DFT results

4H-SiC, Ta interstitial defect (Ta_i), spin magnetic moments of 0 and 1 μB in charge states +3 and +2, respectively; DD-r2SCAN (remark: such values missed their lab check); relaxation energy in charge state +3, from the equilibrium geometry of charge state +2: 0.43 eV; Huang–Rhys factor S for relaxation in charge state +3 from the geometry of charge state +2: 13; ħΩ (charge +3, +3/+2 configuration coordinate): 28 meV; relaxation energy in charge state +2, from the equilibrium geometry of charge state +3: 0.47 eV; Huang–Rhys factor S for relaxation in charge state +2 from the geometry of charge state +3: 14; ħΩ (charge +2, +3/+2 configuration coordinate): 29 meV
ZB GaAs, Cr substituting for Ga (Cr_Ga), spin magnetic moments of 2 and 3 μB in charge states +1 and 0, respectively; DD-r2SCAN (remark: may be a broken-symmetry spin state; such values missed their lab check); relaxation energy in charge state +1, from the equilibrium geometry of charge state 0: 0.13 eV; Huang–Rhys factor S for relaxation in charge state +1 from the geometry of charge state 0: 9.8; ħΩ (charge +1, +1/0 configuration coordinate): 12 meV; relaxation energy in charge state 0, from the equilibrium geometry of charge state +1: 0.14 eV; Huang–Rhys factor S for relaxation in charge state 0 from the geometry of charge state +1: 10; ħΩ (charge 0, +1/0 configuration coordinate): 13 meV